Simulation summary

Formula  Symmetry  System  Theory  Remark  Result
beta-silicon carbide  -  P at an interstitial site, N_defect = 1e20 cm^-3, charge state +5, free-carrier scattering omitted  r2SCAN + T-matrix and Boltzmann transport  this method missed its lab check on dopants that give free carriers; the defect's scattering is probably a little low  average phonon-defect relaxation rate 1/τ at 2 THz, force-constant change only 0.13 ns⁻¹; average phonon-defect relaxation rate 1/τ at 3 THz, force-constant change only 0.78 ns⁻¹; average phonon-defect relaxation rate 1/τ at 4 THz, force-constant change only 2.9 ns⁻¹; average phonon-defect relaxation rate 1/τ at 6 THz, force-constant change only 24 ns⁻¹; average phonon-defect relaxation rate 1/τ at 8 THz, force-constant change only 170 ns⁻¹; average phonon-defect relaxation rate 1/τ at 12 THz, force-constant change only 240 ns⁻¹
zinc-blende InP  F-43m  Cd on In's site, charge -1, no free-carrier scattering, 1e20 defects/cm³  HSE06 (partly with r2SCAN force constants) + T-matrix and Boltzmann transport  the same calculation in r2SCAN missed its lab check on dopants that give free carriers; the defect's scattering is probably a little low  average phonon-defect relaxation rate 1/τ at 0.5 THz, force-constant change only 0.0067 ns⁻¹; average phonon-defect relaxation rate 1/τ at 1 THz, force-constant change only 0.16 ns⁻¹; average phonon-defect relaxation rate 1/τ at 1.5 THz, force-constant change only 3.3 ns⁻¹; average phonon-defect relaxation rate 1/τ at 2 THz, force-constant change only 26 ns⁻¹; average phonon-defect relaxation rate 1/τ at 3 THz, force-constant change only 25 ns⁻¹
zinc-blende Ge0.5Si0.5  -  Sb-on-Si substitution, ordered approximant, net defect charge +1 e, 1×10²⁶ defects/m³, e-ph scattering omitted  HSE06 (partly with r2SCAN force constants) + T-matrix and Boltzmann transport  the same calculation in r2SCAN missed its lab check on dopants that give free carriers; the real, disordered material conducts heat much less well  average phonon-defect relaxation rate 1/τ at 0.5 THz, force-constant change only 0.00067 ns⁻¹; average phonon-defect relaxation rate 1/τ at 1 THz, force-constant change only 0.013 ns⁻¹; average phonon-defect relaxation rate 1/τ at 1.5 THz, force-constant change only 0.10 ns⁻¹; average phonon-defect relaxation rate 1/τ at 2 THz, force-constant change only 0.66 ns⁻¹; average phonon-defect relaxation rate 1/τ at 3 THz, force-constant change only 22 ns⁻¹; average phonon-defect relaxation rate 1/τ at 4 THz, force-constant change only 11 ns⁻¹
zinc oxide  -  Cu at an interstitial site, N_defect = 1e20 cm^-3, charge state +1, free-carrier scattering omitted  r2SCAN + T-matrix and Boltzmann transport  this method missed its lab check on dopants that give free carriers; the defect's scattering is probably a little low; the longest shear waves are probably too slow  average phonon-defect relaxation rate 1/τ at 0.5 THz, force-constant change only 0.050 ns⁻¹; average phonon-defect relaxation rate 1/τ at 1 THz, force-constant change only 0.73 ns⁻¹
β-Ga2O3  C2/m  Na on Ga's site, octahedral Ga site, charge -2, no free-carrier scattering, 1e20 defects/cm³  HSE06 (partly with r2SCAN force constants) + T-matrix and Boltzmann transport  the same calculation in r2SCAN missed its lab check on dopants that give free carriers; the defect's scattering is probably a little low; the longest shear waves are probably too slow  average phonon-defect relaxation rate 1/τ at 1 THz, force-constant change only 0.26 ns⁻¹
rutile germania  P4_2/mnm  Si-on-Ge substitution, neutral, defect concentration 1 × 10²⁰ cm⁻³  r2SCAN + T-matrix and Boltzmann transport  this method missed its lab check  average phonon-defect relaxation rate 1/τ at 1.5 THz, force-constant change only 0.035 ns⁻¹; average phonon-defect relaxation rate 1/τ at 2 THz, force-constant change only 0.085 ns⁻¹; average phonon-defect relaxation rate 1/τ at 3 THz, force-constant change only 0.32 ns⁻¹; average phonon-defect relaxation rate 1/τ at 4 THz, force-constant change only 1.2 ns⁻¹; average phonon-defect relaxation rate 1/τ at 6 THz, force-constant change only 18 ns⁻¹; average phonon-defect relaxation rate 1/τ at 8 THz, force-constant change only 22 ns⁻¹
α-Al2O3  R-3c  Sb on Al's site, charge +2, no free-carrier scattering, 1e20 defects/cm³  PBEsol (partly with r2SCAN force constants) + T-matrix and Boltzmann transport  the same calculation in r2SCAN missed its lab check on dopants that give free carriers; the defect's scattering is probably a little low  average phonon-defect relaxation rate 1/τ at 2 THz, force-constant change only 0.19 ns⁻¹; average phonon-defect relaxation rate 1/τ at 3 THz, force-constant change only 1.1 ns⁻¹; average phonon-defect relaxation rate 1/τ at 4 THz, force-constant change only 4.0 ns⁻¹; average phonon-defect relaxation rate 1/τ at 6 THz, force-constant change only 30 ns⁻¹; average phonon-defect relaxation rate 1/τ at 8 THz, force-constant change only 79 ns⁻¹; average phonon-defect relaxation rate 1/τ at 12 THz, force-constant change only 140 ns⁻¹
indium gallium zinc oxide  R3m  Er-on-Zn substitution, ordered approximant, net defect charge +1 e, 1×10²⁶ defects/m³, e-ph scattering omitted  HSE06 (partly with r2SCAN force constants) + T-matrix and Boltzmann transport  the same calculation in r2SCAN missed its lab check on dopants that give free carriers; the defect's scattering is probably a little low; the real, disordered material conducts heat much less well  average phonon-defect relaxation rate 1/τ at 0.5 THz, force-constant change only 0.021 ns⁻¹; average phonon-defect relaxation rate 1/τ at 1 THz, force-constant change only 0.27 ns⁻¹; average phonon-defect relaxation rate 1/τ at 1.5 THz, force-constant change only 1.8 ns⁻¹; average phonon-defect relaxation rate 1/τ at 2 THz, force-constant change only 4.5 ns⁻¹; average phonon-defect relaxation rate 1/τ at 3 THz, force-constant change only 43 ns⁻¹; average phonon-defect relaxation rate 1/τ at 4 THz, force-constant change only 16 ns⁻¹
BN  F-43m  Zn on B's site, charge +1, 2 unpaired electrons, no free-carrier scattering, 1e20 defects/cm³  HSE06 (partly with r2SCAN force constants) + T-matrix and Boltzmann transport  the same calculation in r2SCAN missed its lab check on dopants that give free carriers; the defect's scattering is probably a little low; leaves out scattering by the defect's spin or reorientation; rough, as its spin state depends on the k-points  average phonon-defect relaxation rate 1/τ at 3 THz, force-constant change only 0.37 ns⁻¹; average phonon-defect relaxation rate 1/τ at 4 THz, force-constant change only 1.2 ns⁻¹; average phonon-defect relaxation rate 1/τ at 6 THz, force-constant change only 7.7 ns⁻¹; average phonon-defect relaxation rate 1/τ at 8 THz, force-constant change only 32 ns⁻¹; average phonon-defect relaxation rate 1/τ at 12 THz, force-constant change only 220 ns⁻¹; average phonon-defect relaxation rate 1/τ at 16 THz, force-constant change only 150 ns⁻¹
bixbyite indium(III) oxide  -  Zn at an interstitial site, N_defect = 1e20 cm^-3, charge state +2, free-carrier scattering omitted  PBEsol (partly with r2SCAN force constants) + T-matrix and Boltzmann transport  the same calculation in r2SCAN missed its lab check on dopants that give free carriers; the defect's scattering is probably a little low  average phonon-defect relaxation rate 1/τ at 0.5 THz, force-constant change only 0.18 ns⁻¹; average phonon-defect relaxation rate 1/τ at 1 THz, force-constant change only 3.7 ns⁻¹; average phonon-defect relaxation rate 1/τ at 1.5 THz, force-constant change only 30 ns⁻¹; average phonon-defect relaxation rate 1/τ at 2 THz, force-constant change only 100 ns⁻¹; average phonon-defect relaxation rate 1/τ at 3 THz, force-constant change only 120 ns⁻¹; average phonon-defect relaxation rate 1/τ at 4 THz, force-constant change only 110 ns⁻¹
wurtzite BeO  P63mc  In on Be's site, charge +1, no free-carrier scattering, 1e20 defects/cm³  HSE06 (partly with r2SCAN force constants) + T-matrix and Boltzmann transport  the same calculation in r2SCAN missed its lab check on dopants that give free carriers; the defect's scattering is probably a little low; from a small supercell, whose images affect the defect strongly  average phonon-defect relaxation rate 1/τ at 3 THz, force-constant change only 1.4 ns⁻¹; average phonon-defect relaxation rate 1/τ at 4 THz, force-constant change only 5.5 ns⁻¹; average phonon-defect relaxation rate 1/τ at 6 THz, force-constant change only 65 ns⁻¹; average phonon-defect relaxation rate 1/τ at 8 THz, force-constant change only 220 ns⁻¹; average phonon-defect relaxation rate 1/τ at 12 THz, force-constant change only 95 ns⁻¹; average phonon-defect relaxation rate 1/τ at 16 THz, force-constant change only 78 ns⁻¹
carbon  Fd-3m  substitutional Pt, defect charge +1, spin moment 1 μB, 1×10²⁰ defects per cm³, phonon-electron scattering not included  r2SCAN + T-matrix and Boltzmann transport  this method missed its lab check on dopants that give free carriers; leaves out scattering by the defect's spin or reorientation; rough, as its electronic state depends on the k-points; the force constants are rough  average phonon-defect relaxation rate 1/τ at 4 THz, force-constant change only 2.9 ns⁻¹; average phonon-defect relaxation rate 1/τ at 6 THz, force-constant change only 25 ns⁻¹; average phonon-defect relaxation rate 1/τ at 8 THz, force-constant change only 200 ns⁻¹; average phonon-defect relaxation rate 1/τ at 12 THz, force-constant change only 190 ns⁻¹; average phonon-defect relaxation rate 1/τ at 16 THz, force-constant change only 150 ns⁻¹; average phonon-defect relaxation rate 1/τ at 24 THz, force-constant change only 110 ns⁻¹